Nb₃B₄ (Immm, No. 71), +2.4% isotropic strain within the (010) plane / v2-sregTM / density of states within about 0.2 eV of the Fermi level 0.297 states/eV per atom